At the r²SCAN+rVV10 level, Rb2EuMgBi2 [P-4m2] shows an unsigned on-site spin magnetic moment (Eu, w/ SOC) of 6.86 μB.